Relaxed structures from a DFT study of these cases:
- atomic S on the Si-terminated ZrSi2(021) surface; axes c < a < b, 1.6 S atoms/nm²
- subsurface interstitial S under the Si-terminated ZrSi2(021) surface; axes c < a < b, 1.6 S atoms/nm²
- inward diffusion of S at the Si-terminated ZrSi2(021) surface; axes c < a < b, 1.6 S atoms/nm²
- outward diffusion of S at the Si-terminated ZrSi2(021) surface; axes c < a < b, 1.6 S atoms/nm²
- the transition state for diffusion of S into the Si-terminated ZrSi2(021) surface; axes c < a < b, 1.6 S atoms/nm²

They can include metastable forms, forms that only their symmetry keeps from distorting, and reference structures, such as a clean host or a free molecule. Many lattices were held, and may come from another functional. Learned potentials proposed many of the starting structures, and made any amorphous part.

A slab (1 S, 32 Si and 16 Zr atoms), relaxed in rev-vdW-DF2 with the first 16 atoms held:
49
Lattice="8.4584 0 0 -1.6152 7.2137 0 0 0 25.7" pbc="T T F"
Si 7.926 1.775 5.5
Si 7.119 5.381 5.5
Si 4.59 1.028 5.852
Si 3.782 4.634 5.852
Zr 1.922 0.43 6.544
Zr 1.115 4.037 6.544
Zr 6.049 3.248 6.8
Zr 5.241 6.855 6.8
Si 3.381 2.651 7.493
Si 2.574 6.258 7.493
Si 0.045 1.904 7.844
Si -0.763 5.511 7.844
Si 6.331 1.417 8.789
Si 5.524 5.024 8.789
Si 2.995 0.67 9.141
Si 2.187 4.277 9.141
Zr 0.326 0.073 9.845
Zr -0.482 3.68 9.845
Zr 4.46 2.895 10.142
Zr 3.653 6.499 10.142
Si 1.798 2.299 10.797
Si 0.992 5.906 10.797
Si 6.895 1.546 11.134
Si 6.085 5.153 11.134
Si 4.744 1.066 12.124
Si 3.943 4.672 12.137
Si 1.397 0.313 12.452
Si 0.588 3.923 12.455
Zr 6.38 3.328 13.114
Zr 5.577 6.932 13.118
Zr 2.872 2.542 13.421
Zr 2.069 6.147 13.42
Si 0.2 1.94 14.087
Si -0.606 5.551 14.084
Si 5.368 1.208 14.469
Si 4.572 4.816 14.514
Si 3.203 0.722 15.42
Si 2.4 4.325 15.437
Si 7.427 3.561 15.759
Si 6.625 7.169 15.814
Zr 3.926 6.602 16.435
Zr 4.752 2.927 16.453
Zr 1.263 2.208 16.71
Zr 0.473 5.758 16.698
Si 7.107 1.586 17.284
Si 6.313 5.2 17.29
Si 3.438 0.776 17.756
Si 2.916 4.446 17.828
S 0.966 4.01 18.619

A slab (1 S, 32 Si and 16 Zr atoms), relaxed in rev-vdW-DF2 with the first 16 atoms held:
49
Lattice="8.4584 0 0 -1.6152 7.2137 0 0 0 25.7" pbc="T T F"
Si 7.926 1.775 5.5
Si 7.119 5.381 5.5
Si 4.59 1.028 5.852
Si 3.782 4.634 5.852
Zr 1.922 0.43 6.544
Zr 1.115 4.037 6.544
Zr 6.049 3.248 6.8
Zr 5.241 6.855 6.8
Si 3.381 2.651 7.493
Si 2.574 6.258 7.493
Si 0.045 1.904 7.844
Si -0.763 5.511 7.844
Si 6.331 1.417 8.789
Si 5.524 5.024 8.789
Si 2.995 0.67 9.141
Si 2.187 4.277 9.141
Zr 0.324 0.068 9.851
Zr -0.491 3.682 9.853
Zr 4.458 2.895 10.162
Zr 3.651 6.5 10.165
Si 1.809 2.3 10.737
Si 1.006 5.909 10.75
Si 6.857 1.53 11.142
Si 6.07 5.154 11.146
Si 4.754 1.038 12.176
Si 3.948 4.703 12.183
Si 1.426 0.21 12.423
Si 0.56 4.035 12.43
Zr 6.317 3.343 13.167
Zr 5.545 6.891 13.159
Si 0.056 1.915 13.438
Zr 2.91 2.548 13.365
Zr 2.023 6.136 13.523
Si -0.647 5.542 14.191
Si 5.357 1.196 14.574
Si 4.566 4.819 14.615
S 1.223 2.164 15.165
Si 3.168 0.739 15.534
Si 2.374 4.285 15.522
Si 7.297 3.614 16.098
Si 6.542 7.07 16.098
Zr 4.636 2.937 16.57
Zr 3.877 6.55 16.561
Zr 0.423 5.768 16.761
Si 6.979 1.556 17.413
Zr 1.115 2.152 17.533
Si 6.201 5.189 17.567
Si 3.418 0.736 17.865
Si 2.603 4.403 17.856

A slab (1 S, 32 Si and 16 Zr atoms), relaxed in rev-vdW-DF2 with the first 16 atoms held:
49
Lattice="8.4584 0 0 -1.6152 7.2137 0 0 0 25.7" pbc="T T F"
Si 7.926 1.775 5.5
Si 7.119 5.381 5.5
Si 4.59 1.028 5.852
Si 3.782 4.634 5.852
Zr 1.922 0.43 6.544
Zr 1.115 4.037 6.544
Zr 6.049 3.248 6.8
Zr 5.241 6.855 6.8
Si 3.381 2.651 7.493
Si 2.574 6.258 7.493
Si 0.045 1.904 7.844
Si -0.763 5.511 7.844
Si 6.331 1.417 8.789
Si 5.524 5.024 8.789
Si 2.995 0.67 9.141
Si 2.187 4.277 9.141
Zr 0.328 0.075 9.846
Zr -0.483 3.681 9.849
Zr 4.466 2.88 10.159
Zr 3.653 6.511 10.162
Si 1.801 2.295 10.761
Si 1.002 5.912 10.798
Si 6.877 1.544 11.126
Si 6.088 5.165 11.126
Si 4.821 1.055 12.223
Si 3.965 4.69 12.153
Si 1.4 0.278 12.459
Si 0.576 3.936 12.463
Zr 6.392 3.334 13.109
Zr 5.584 6.955 13.113
Zr 2.801 2.507 13.381
Zr 2.073 6.129 13.449
Si 0.263 1.928 14.082
Si -0.601 5.555 14.101
Si 4.605 5.017 14.575
S 4.684 2.791 14.952
Si 6.396 1.363 15.096
Si 3.299 0.684 15.469
Si 2.381 4.319 15.504
Si 7.499 3.542 15.915
Si 6.692 7.094 15.952
Zr 3.906 6.541 16.6
Zr 1.326 2.14 16.682
Zr 0.462 5.772 16.655
Zr 4.664 2.968 17.441
Si 6.312 5.147 17.398
Si 7.171 1.591 17.463
Si 3.356 0.665 17.867
Si 2.491 4.42 17.892

A slab (1 S, 32 Si and 16 Zr atoms), relaxed in rev-vdW-DF2 with the first 16 atoms held:
49
Lattice="8.4584 0 0 -1.6152 7.2137 0 0 0 25.7" pbc="T T F"
Si 7.926 1.775 5.5
Si 7.119 5.381 5.5
Si 4.59 1.028 5.852
Si 3.782 4.634 5.852
Zr 1.922 0.43 6.544
Zr 1.115 4.037 6.544
Zr 6.049 3.248 6.8
Zr 5.241 6.855 6.8
Si 3.381 2.651 7.493
Si 2.574 6.258 7.493
Si 0.045 1.904 7.844
Si -0.763 5.511 7.844
Si 6.331 1.417 8.789
Si 5.524 5.024 8.789
Si 2.995 0.67 9.141
Si 2.187 4.277 9.141
Zr 0.33 0.078 9.862
Zr -0.476 3.677 9.862
Zr 3.656 6.498 10.147
Zr 4.462 2.895 10.155
Si 1.817 2.303 10.83
Si 1.007 5.904 10.791
Si 6.85 1.544 11.125
Si 6.051 5.132 11.123
Si 4.762 1.084 12.183
Si 3.966 4.663 12.192
Si 1.421 0.327 12.466
Si 0.598 3.899 12.484
Zr 5.603 6.934 13.048
Zr 6.382 3.329 13.102
Zr 2.006 6.127 13.439
Zr 2.898 2.534 13.504
Si 0.208 1.914 14.075
Si -0.635 5.553 14.061
S 4 6.727 14.872
Si 5.446 1.895 15.174
Si 4.934 4.295 15.206
Si 3.22 0.758 15.592
Si 2.469 4.288 15.611
Si 7.441 3.537 15.741
Si 6.562 7.127 15.929
Zr 0.392 5.745 16.643
Zr 1.155 2.138 16.707
Si 6.97 1.591 17.346
Si 6.23 5.095 17.346
Zr 3.76 6.449 17.281
Zr 4.429 2.857 17.434
Si 3.099 0.605 18.002
Si 2.233 4.303 18.029

A slab (1 S, 32 Si and 16 Zr atoms), relaxed in rev-vdW-DF2 with the first 16 atoms held:
49
Lattice="8.4584 0 0 -1.6152 7.2137 0 0 0 25.7" pbc="T T F"
Si 7.926 1.775 5.5
Si 7.119 5.381 5.5
Si 4.59 1.028 5.852
Si 3.782 4.634 5.852
Zr 1.922 0.43 6.544
Zr 1.115 4.037 6.544
Zr 6.049 3.248 6.8
Zr 5.241 6.855 6.8
Si 3.381 2.651 7.493
Si 2.574 6.258 7.493
Si 0.045 1.904 7.844
Si -0.763 5.511 7.844
Si 6.331 1.417 8.789
Si 5.524 5.024 8.789
Si 2.995 0.67 9.141
Si 2.187 4.277 9.141
Zr 0.328 0.072 9.844
Zr -0.483 3.68 9.855
Zr 4.458 2.894 10.14
Zr 3.651 6.498 10.15
Si 1.801 2.305 10.776
Si 0.998 5.898 10.781
Si 6.889 1.555 11.138
Si 6.089 5.14 11.139
Si 4.741 1.072 12.127
Si 3.95 4.661 12.137
Si 1.418 0.316 12.41
Si 0.594 3.921 12.457
Zr 5.557 6.93 13.1
Zr 6.399 3.323 13.157
Zr 2.861 2.54 13.43
Zr 2.064 6.132 13.434
Si 0.256 1.858 13.995
Si -0.584 5.642 14.001
Si 5.314 1.193 14.484
Si 4.547 4.804 14.501
Si 3.148 0.723 15.445
Si 2.418 4.298 15.468
Si 6.655 7.171 15.646
S 7.492 3.569 15.721
Zr 3.823 6.557 16.43
Zr 4.778 2.944 16.524
Zr 1.185 2.192 16.66
Zr 0.401 5.72 16.656
Si 7.17 1.086 17.551
Si 6.14 5.729 17.575
Si 3.403 0.79 17.768
Si 2.678 4.362 17.801
Si 7.273 3.539 18.027

A slab (1 S, 32 Si and 16 Zr atoms), relaxed in rev-vdW-DF2 with the first 16 atoms held:
49
Lattice="8.4584 0 0 -1.6152 7.2137 0 0 0 25.7" pbc="T T F"
Si 7.926 1.775 5.5
Si 7.119 5.381 5.5
Si 4.59 1.028 5.852
Si 3.782 4.634 5.852
Zr 1.922 0.43 6.544
Zr 1.115 4.037 6.544
Zr 6.049 3.248 6.8
Zr 5.241 6.855 6.8
Si 3.381 2.651 7.493
Si 2.574 6.258 7.493
Si 0.045 1.904 7.844
Si -0.763 5.511 7.844
Si 6.331 1.417 8.789
Si 5.524 5.024 8.789
Si 2.995 0.67 9.141
Si 2.187 4.277 9.141
Zr 0.31 0.07 9.901
Zr -0.491 3.68 9.888
Zr 3.683 6.482 9.951
Zr 4.465 2.915 10.109
Si 1.772 2.283 10.885
Si 0.934 5.885 10.863
Si 6.904 1.589 11.188
Si 6.102 5.128 11.197
Si 4.684 1.489 12.286
Si 4.025 4.394 12.283
S 3.486 6.583 12.331
Si 1.407 0.326 12.533
Si 0.553 3.904 12.554
Zr 6.383 3.32 13.278
Zr 5.68 6.956 13.337
Zr 2.76 2.545 13.655
Zr 1.759 6.011 13.86
Si 0.156 1.951 14.319
Si -0.752 5.452 14.375
Si 5.446 1.277 14.817
Si 4.584 4.77 14.77
Si 3.215 0.747 15.677
Si 2.414 4.274 15.733
Si 6.591 7.172 16.04
Si 7.394 3.514 16.08
Zr 3.877 6.548 16.691
Zr 4.673 2.938 16.777
Zr 1.233 2.151 16.92
Zr 0.446 5.769 16.893
Si 6.285 5.198 17.527
Si 7.083 1.543 17.568
Si 3.387 0.743 18.015
Si 2.59 4.363 18.056

A slab (1 S, 32 Si and 16 Zr atoms), relaxed in rev-vdW-DF2 with the first 16 atoms held:
49
Lattice="8.4584 0 0 -1.6152 7.2137 0 0 0 25.7" pbc="T T F"
Si 7.926 1.775 5.5
Si 7.119 5.381 5.5
Si 4.59 1.028 5.852
Si 3.782 4.634 5.852
Zr 1.922 0.43 6.544
Zr 1.115 4.037 6.544
Zr 6.049 3.248 6.8
Zr 5.241 6.855 6.8
Si 3.381 2.651 7.493
Si 2.574 6.258 7.493
Si 0.045 1.904 7.844
Si -0.763 5.511 7.844
Si 6.331 1.417 8.789
Si 5.524 5.024 8.789
Si 2.995 0.67 9.141
Si 2.187 4.277 9.141
Zr -0.506 3.671 9.827
Zr 0.305 0.068 9.859
Zr 4.456 2.899 10.166
Zr 3.657 6.494 10.164
Si 1.791 2.28 10.791
Si 1.002 5.911 10.767
Si 6.844 1.552 11.14
Si 6.07 5.135 11.161
Si 4.714 1.073 12.167
Si 0.645 3.981 12.223
Si 3.939 4.645 12.188
Si 1.449 0.234 12.334
Zr 5.492 6.915 13.122
Zr 6.431 3.339 13.187
Zr 2.796 2.518 13.43
Zr 2.045 6.142 13.439
S 0.204 1.668 14.118
Si -0.789 5.937 14.191
Si 5.303 1.206 14.539
Si 0.29 3.948 14.586
Si 4.618 4.803 14.574
Si 3.132 0.678 15.454
Si 2.463 4.34 15.521
Si 6.456 7.004 16.101
Si 7.135 3.506 16.389
Zr 1.138 2.139 16.549
Zr 4.556 2.897 16.544
Zr 3.792 6.54 16.544
Zr 0.377 5.748 16.68
Si 7.017 1.432 17.531
Si 6.14 5.22 17.672
Si 3.266 0.761 17.8
Si 2.48 4.307 17.849

A slab (1 S, 32 Si and 16 Zr atoms), relaxed in rev-vdW-DF2 with the first 16 atoms held:
49
Lattice="8.4584 0 0 -1.6152 7.2137 0 0 0 25.7" pbc="T T F"
Si 7.926 1.775 5.5
Si 7.119 5.381 5.5
Si 4.59 1.028 5.852
Si 3.782 4.634 5.852
Zr 1.922 0.43 6.544
Zr 1.115 4.037 6.544
Zr 6.049 3.248 6.8
Zr 5.241 6.855 6.8
Si 3.381 2.651 7.493
Si 2.574 6.258 7.493
Si 0.045 1.904 7.844
Si -0.763 5.511 7.844
Si 6.331 1.417 8.789
Si 5.524 5.024 8.789
Si 2.995 0.67 9.141
Si 2.187 4.277 9.141
Zr 0.325 0.073 9.844
Zr -0.486 3.678 9.852
Zr 4.461 2.889 10.143
Zr 3.652 6.504 10.141
Si 1.794 2.299 10.807
Si 0.987 5.905 10.81
Si 6.888 1.54 11.133
Si 6.079 5.157 11.132
Si 4.749 1.062 12.143
Si 3.918 4.67 12.108
Si 1.414 0.322 12.42
Si 0.59 3.922 12.445
Zr 6.367 3.322 13.104
Zr 5.583 6.933 13.12
Zr 2.869 2.535 13.418
Zr 2.068 6.151 13.429
Si 0.198 1.941 14.115
Si -0.62 5.59 14.146
Si 4.543 4.806 14.443
Si 5.371 1.198 14.535
Si 3.176 0.731 15.441
Si 2.383 4.314 15.423
Si 7.466 3.595 15.576
Si 6.637 7.177 15.725
Zr 4.739 3.031 16.425
Zr 3.932 6.476 16.43
Zr 1.243 2.191 16.732
Zr 0.475 5.81 16.738
Si 6.197 5.293 17.373
Si 3.766 0.851 17.807
Si 2.682 4.378 17.758
Si 7.277 3.229 17.89
S 1.808 0.432 18.641

A slab (1 S, 32 Si and 16 Zr atoms), relaxed in rev-vdW-DF2 with the first 16 atoms held:
49
Lattice="8.4584 0 0 -1.6152 7.2137 0 0 0 25.7" pbc="T T F"
Si 7.926 1.775 5.5
Si 7.119 5.381 5.5
Si 4.59 1.028 5.852
Si 3.782 4.634 5.852
Zr 1.922 0.43 6.544
Zr 1.115 4.037 6.544
Zr 6.049 3.248 6.8
Zr 5.241 6.855 6.8
Si 3.381 2.651 7.493
Si 2.574 6.258 7.493
Si 0.045 1.904 7.844
Si -0.763 5.511 7.844
Si 6.331 1.417 8.789
Si 5.524 5.024 8.789
Si 2.995 0.67 9.141
Si 2.187 4.277 9.141
Zr 0.322 0.075 9.834
Zr -0.483 3.673 9.849
Zr 4.46 2.896 10.147
Zr 3.652 6.499 10.151
Si 1.803 2.298 10.785
Si 0.986 5.901 10.77
Si 6.899 1.528 11.14
Si 6.092 5.161 11.146
Si 4.748 1.076 12.119
Si 3.948 4.659 12.135
Si 1.423 0.342 12.403
Si 0.592 3.905 12.457
Zr 6.357 3.292 13.092
Zr 5.598 6.921 13.186
Zr 2.085 6.174 13.347
Zr 2.859 2.527 13.471
Si -0.558 5.55 13.917
Si 0.206 1.917 14.047
Si 5.196 1.179 14.494
Si 4.563 4.826 14.492
Si 2.377 4.439 15.402
Si 2.98 0.525 15.517
Si 7.094 2.878 15.728
S 0.011 4.598 16.032
Si 6.566 7.092 15.965
Zr 4.583 3.022 16.465
Zr 3.794 6.6 16.491
Zr 1.198 2.263 16.629
Si 6.188 5.113 17.428
Si 7.159 1.381 17.618
Si 3.458 1.071 17.85
Si 2.561 4.537 17.801
Zr 0.213 6.256 17.816

A slab (1 S, 32 Si and 16 Zr atoms), relaxed in rev-vdW-DF2 with the first 16 atoms held:
49
Lattice="8.4584 0 0 -1.6152 7.2137 0 0 0 25.7" pbc="T T F"
Si 7.926 1.775 5.5
Si 7.119 5.381 5.5
Si 4.59 1.028 5.852
Si 3.782 4.634 5.852
Zr 1.922 0.43 6.544
Zr 1.115 4.037 6.544
Zr 6.049 3.248 6.8
Zr 5.241 6.855 6.8
Si 3.381 2.651 7.493
Si 2.574 6.258 7.493
Si 0.045 1.904 7.844
Si -0.763 5.511 7.844
Si 6.331 1.417 8.789
Si 5.524 5.024 8.789
Si 2.995 0.67 9.141
Si 2.187 4.277 9.141
Zr 0.301 0.075 9.878
Zr -0.476 3.679 9.906
Zr 4.441 2.892 10.18
Zr 3.669 6.516 10.166
Si 1.117 5.957 10.596
Si 1.845 2.232 10.713
Si 5.884 5.096 11.107
Si 6.831 1.539 11.155
Si 4.714 1.064 12.209
Si 3.834 4.676 12.214
Si -0.532 5.599 12.187
Si 1.276 0.656 12.525
S 0.546 3.556 12.528
Zr 6.337 3.327 13.195
Zr 5.503 6.936 13.171
Zr 1.907 6.174 13.448
Zr 2.836 2.529 13.507
Si 0.058 1.83 14.315
Si -0.865 5.566 14.505
Si 5.299 1.188 14.58
Si 4.51 4.833 14.589
Si 3.11 0.71 15.486
Si 2.309 4.351 15.479
Si 7.295 3.541 15.978
Si 6.471 7.172 16.047
Zr 4.597 2.951 16.534
Zr 3.788 6.554 16.559
Zr 1.184 2.189 16.743
Zr 0.392 5.791 16.805
Si 6.991 1.623 17.505
Si 6.194 5.183 17.5
Si 3.349 0.791 17.831
Si 2.547 4.371 17.825

A slab (1 S, 32 Si and 16 Zr atoms), relaxed in rev-vdW-DF2 with the first 16 atoms held:
49
Lattice="8.4584 0 0 -1.6152 7.2137 0 0 0 25.7" pbc="T T F"
Si 7.926 1.775 5.5
Si 7.119 5.381 5.5
Si 4.59 1.028 5.852
Si 3.782 4.634 5.852
Zr 1.922 0.43 6.544
Zr 1.115 4.037 6.544
Zr 6.049 3.248 6.8
Zr 5.241 6.855 6.8
Si 3.381 2.651 7.493
Si 2.574 6.258 7.493
Si 0.045 1.904 7.844
Si -0.763 5.511 7.844
Si 6.331 1.417 8.789
Si 5.524 5.024 8.789
Si 2.995 0.67 9.141
Si 2.187 4.277 9.141
Zr 0.302 0.071 9.829
Zr -0.502 3.674 9.858
Zr 4.457 2.895 10.169
Zr 3.657 6.502 10.16
Si 1.789 2.313 10.792
Si 1.001 5.906 10.764
Si 6.855 1.52 11.142
Si 6.061 5.151 11.156
Si 1.472 0.283 12.229
Si 4.725 1.054 12.174
Si 3.923 4.686 12.18
Si 0.606 4.012 12.337
Zr 6.305 3.309 13.125
Zr 5.606 6.915 13.172
Zr 2.811 2.542 13.42
Zr 2.03 6.14 13.443
S 0.122 2.219 14.1
Si -0.613 5.125 14.195
Si 1.11 0.171 14.593
Si 5.392 1.192 14.566
Si 4.53 4.823 14.551
Si 2.325 4.335 15.448
Si 3.25 0.752 15.524
Si 7.202 3.65 16.109
Si 6.329 7.107 16.389
Zr 1.119 2.173 16.546
Zr 4.584 2.949 16.542
Zr 3.749 6.52 16.558
Zr 0.377 5.787 16.677
Si 6.954 1.71 17.536
Si 6.15 5.136 17.671
Si 3.26 0.79 17.846
Si 2.469 4.315 17.799

A slab (1 S, 32 Si and 16 Zr atoms), relaxed in rev-vdW-DF2 with the first 16 atoms held:
49
Lattice="8.4584 0 0 -1.6152 7.2137 0 0 0 25.7" pbc="T T F"
Si 7.926 1.775 5.5
Si 7.119 5.381 5.5
Si 4.59 1.028 5.852
Si 3.782 4.634 5.852
Zr 1.922 0.43 6.544
Zr 1.115 4.037 6.544
Zr 6.049 3.248 6.8
Zr 5.241 6.855 6.8
Si 3.381 2.651 7.493
Si 2.574 6.258 7.493
Si 0.045 1.904 7.844
Si -0.763 5.511 7.844
Si 6.331 1.417 8.789
Si 5.524 5.024 8.789
Si 2.995 0.67 9.141
Si 2.187 4.277 9.141
Zr 0.356 0.109 9.937
Zr -0.472 3.652 9.925
Zr 4.475 2.946 10.157
Zr 3.616 6.438 10.174
Si 1.974 2.344 10.798
Si 0.998 5.895 10.859
Si 6.405 1.408 11.028
Si 6.107 5.162 11.175
S -0.234 1.83 11.905
Si 4.517 1.021 12.195
Si 4.035 4.679 12.267
Si 1.578 0.193 12.641
Si 0.702 4.086 12.613
Zr 6.465 3.309 13.196
Zr 5.656 6.969 13.198
Zr 2.873 2.569 13.537
Zr 2.172 6.131 13.588
Si -0.562 5.54 14.237
Si 0.294 1.963 14.461
Si 5.408 1.21 14.57
Si 4.668 4.821 14.641
Si 3.26 0.742 15.55
Si 2.495 4.324 15.58
Si 7.475 3.564 16.01
Si 6.675 7.172 16.006
Zr 4.783 2.947 16.585
Zr 3.978 6.58 16.578
Zr 0.538 5.787 16.765
Zr 1.373 2.198 16.913
Si 7.176 1.594 17.49
Si 6.378 5.207 17.495
Si 3.532 0.756 17.883
Si 2.723 4.421 17.909

A slab (1 S, 32 Si and 16 Zr atoms), relaxed in rev-vdW-DF2 with the first 16 atoms held:
49
Lattice="8.4584 0 0 -1.6152 7.2137 0 0 0 25.7" pbc="T T F"
Si 7.926 1.775 5.5
Si 7.119 5.381 5.5
Si 4.59 1.028 5.852
Si 3.782 4.634 5.852
Zr 1.922 0.43 6.544
Zr 1.115 4.037 6.544
Zr 6.049 3.248 6.8
Zr 5.241 6.855 6.8
Si 3.381 2.651 7.493
Si 2.574 6.258 7.493
Si 0.045 1.904 7.844
Si -0.763 5.511 7.844
Si 6.331 1.417 8.789
Si 5.524 5.024 8.789
Si 2.995 0.67 9.141
Si 2.187 4.277 9.141
Zr 0.331 0.066 9.905
Zr -0.499 3.663 9.877
Zr 4.438 2.876 10.183
Zr 3.674 6.513 10.166
Si 1.125 5.909 10.592
Si 1.815 2.376 10.714
Si 5.88 5.101 11.105
Si 6.846 1.53 11.159
Si 4.733 1.03 12.219
Si 3.837 4.67 12.202
Si -0.519 5.511 12.185
Si 0.636 3.555 12.524
S 1.261 0.621 12.553
Zr 6.319 3.29 13.18
Zr 5.563 6.912 13.188
Zr 1.905 6.1 13.445
Zr 2.859 2.534 13.507
Si 0.042 1.985 14.318
Si -0.829 5.44 14.511
Si 5.345 1.173 14.593
Si 4.496 4.807 14.567
Si 3.151 0.677 15.492
Si 2.31 4.313 15.473
Si 7.305 3.502 16.037
Si 6.508 7.147 15.985
Zr 4.613 2.925 16.538
Zr 3.82 6.525 16.549
Zr 1.209 2.143 16.741
Zr 0.42 5.762 16.81
Si 7.024 1.531 17.509
Si 6.217 5.176 17.494
Si 3.379 0.76 17.835
Si 2.57 4.337 17.822

A slab (1 S, 32 Si and 16 Zr atoms), relaxed in rev-vdW-DF2 with the first 16 atoms held:
49
Lattice="8.4584 0 0 -1.6152 7.2137 0 0 0 25.7" pbc="T T F"
Si 7.926 1.775 5.5
Si 7.119 5.381 5.5
Si 4.59 1.028 5.852
Si 3.782 4.634 5.852
Zr 1.922 0.43 6.544
Zr 1.115 4.037 6.544
Zr 6.049 3.248 6.8
Zr 5.241 6.855 6.8
Si 3.381 2.651 7.493
Si 2.574 6.258 7.493
Si 0.045 1.904 7.844
Si -0.763 5.511 7.844
Si 6.331 1.417 8.789
Si 5.524 5.024 8.789
Si 2.995 0.67 9.141
Si 2.187 4.277 9.141
Zr 0.316 0.072 9.848
Zr -0.495 3.675 9.846
Zr 3.66 6.498 10.148
Zr 4.456 2.897 10.155
Si 1.779 2.295 10.796
Si 0.998 5.903 10.766
Si 6.864 1.533 11.126
Si 6.079 5.151 11.154
Si 4.725 1.065 12.127
Si 3.936 4.662 12.142
Si 1.436 0.238 12.38
Si 0.589 4.008 12.379
Zr 6.417 3.319 13.123
Zr 5.597 6.942 13.161
Zr 2.805 2.528 13.4
Zr 2.061 6.141 13.415
S 0.2 1.914 14.032
Si -0.613 5.551 14.106
Si 5.286 1.194 14.471
Si 4.533 4.797 14.478
Si 3.154 0.694 15.427
Si 2.363 4.325 15.432
Si 7.284 3.647 15.827
Si 6.575 7.049 15.981
Zr 1.178 2.179 16.509
Zr 4.659 2.944 16.469
Zr 3.838 6.557 16.473
Zr 0.428 5.738 16.684
Si 6.992 1.579 17.246
Si 6.152 5.156 17.429
Si 3.324 0.793 17.764
Si 2.615 4.339 17.783
Si -0.67 3.6 18.437
